Crystal, Space group, System, Method, Result, lab value
triclinic Cu3MoO6, P1, -, r2SCAN, density 5.84 g/cm³; energy above competing phases 96 meV/atom; cohesive energy 4.63 eV/atom, -
hexagonal NaPbPt3Tl, P63/mmc, -, r²SCAN+rVV10, density 13.10 g/cm³; cohesive energy 4.37 eV/atom; states at Fermi level 0.19 per eV per atom, -
rhombohedral FeNa4Ni3O8, R-3m, -, r²SCAN+U, density 4.65 g/cm³; energy above competing phases 33 meV/atom; states at Fermi level 0.35 per eV per atom, -
monoclinic Cl2S2Ta, C2/m, -, r²SCAN+rVV10, density 4.88 g/cm³; energy above competing phases 25 meV/atom; cohesive energy 4.66 eV/atom, -
monoclinic CaGaLiN2, P21/c, -, r2SCAN, density 4.10 g/cm³; energy above competing phases -42 meV/atom; cohesive energy 4.08 eV/atom, "CaGaLiN2 (monoclinic): density 4.042 g/cm³ (173 K, calculated from X-ray cell)"
orthorhombic sodium trichloride, Pnma, -, r2SCAN, density 2.25 g/cm³; energy above competing phases 72 meV/atom; cohesive energy 2.27 eV/atom, -
Hf2OsB2, P4/mbm, -, r2SCAN, density 14.80 g/cm³; cohesive energy 7.54 eV/atom; states at Fermi level 0.20 per eV per atom, -
HfMn3Rh4, Cmmm, -, r2SCAN, density 10.59 g/cm³; energy above competing phases -23 meV/atom; cohesive energy 5.39 eV/atom; states at Fermi level 0.35 per eV per atom, -
orthorhombic As3GeTa4, Pmmn, without spin polarization, r2SCAN, density 12.10 g/cm³; cohesive energy 5.91 eV/atom; states at Fermi level 0.39 per eV per atom, -
tetragonal AuCsI3, -, -, r2SCAN, density 5.51 g/cm³; energy above competing phases -48 meV/atom; cohesive energy 2.42 eV/atom, -
orthorhombic CoSiW, Cmcm, -, r2SCAN, density 12.52 g/cm³; cohesive energy 6.14 eV/atom; states at Fermi level 0.58 per eV per atom, -
CsFeO3, P63/mmc, -, r²SCAN+U, density 4.62 g/cm³, -
cubic Cu3LiS4Ti, P-43m, -, r²SCAN+rVV10, density 3.85 g/cm³; energy above competing phases -27 meV/atom; cohesive energy 4.43 eV/atom, -
orthorhombic O13Sb6, Imm2, -, PBEsol, density 5.67 g/cm³, -
tetragonal FeO6RuSr2, P4/mmm, -, r²SCAN+U, density 5.85 g/cm³; energy above competing phases 42 meV/atom; states at Fermi level 0.05 per eV per atom, -
monoclinic Pd2Y3, C2/m, -, r2SCAN, density 6.43 g/cm³; energy above competing phases -1 meV/atom; cohesive energy 4.86 eV/atom; states at Fermi level 0.71 per eV per atom, -
Mg2Sr Laves phase, -, -, r2SCAN, density 2.40 g/cm³; energy above competing phases -42 meV/atom; cohesive energy 1.85 eV/atom; states at Fermi level 0.67 per eV per atom, -
orthorhombic Fe3Sb3Ta2V, Imm2, -, r²SCAN+rVV10, density 10.47 g/cm³; energy above competing phases 29 meV/atom; cohesive energy 5.14 eV/atom, -
scheelite lutetium vanadate, -, -, PBE, density 6.88 g/cm³; energy above competing phases 45 meV/atom; cohesive energy 6.62 eV/atom, "LuVO4 (zircon type, I41/amd): density 6.23 g/cm³"
SbSeI, P3m1, -, r²SCAN+rVV10, density 5.53 g/cm³; energy above competing phases 47 meV/atom; cohesive energy 2.64 eV/atom, "SbSeI (Pnma): density 5.88 g/cm³ (298 K, X-ray)"
monoclinic LiNaO4Te, P2/c, -, r²SCAN+rVV10, density 4.38 g/cm³; energy above competing phases 41 meV/atom; cohesive energy 4.00 eV/atom, -
trigonal F6GaLiPb, P-31c, -, PBE, density 5.16 g/cm³; energy above competing phases -17 meV/atom; cohesive energy 4.22 eV/atom, -
tetragonal Cd2CuInSe4, I-42m, -, r2SCAN, density 5.60 g/cm³; energy above competing phases 9 meV/atom; cohesive energy 2.97 eV/atom, -
PmMg15Pb8, F-43m, -, r2SCAN, density 5.48 g/cm³; energy above competing phases 42 meV/atom; states at Fermi level 0.22 per eV per atom, -
Li2FeGeO4, Cm, -, r²SCAN+U, density 4.69 g/cm³; energy above competing phases 78 meV/atom, -
layered caesium antimony iodide, -, -, r²SCAN+rVV10, density 4.70 g/cm³; energy above competing phases -46 meV/atom; cohesive energy 2.53 eV/atom, -
orthorhombic AlCrGe, Fdd2, -, PBE, density 6.03 g/cm³; energy above competing phases 5 meV/atom; cohesive energy 3.86 eV/atom; states at Fermi level 0.34 per eV per atom, -
SnBi2, R-3m, -, r2SCAN, density 7.82 g/cm³; cohesive energy 2.56 eV/atom; states at Fermi level 0.142 per eV per atom, -
double perovskite FeMn2O6Re, -, -, r2SCAN, density 7.15 g/cm³; energy above competing phases 101 meV/atom; cohesive energy 5.32 eV/atom, -
Co8Al, I4/mmm, -, r2SCAN, density 8.30 g/cm³; energy above competing phases 49 meV/atom; cohesive energy 4.67 eV/atom; states at Fermi level 0.57 per eV per atom, -
tetragonal F4LiTi, I41md, -, r2SCAN, density 3.23 g/cm³; energy above competing phases 14 meV/atom; cohesive energy 5.11 eV/atom, -
orthorhombic BrCuHgS, Pmma, -, PBE, density 6.24 g/cm³; energy above competing phases 28 meV/atom; cohesive energy 2.33 eV/atom, "BrCuHgS (orthorhombic): density 6.6 g/cm³ (298 K, calculated from X-ray cell)"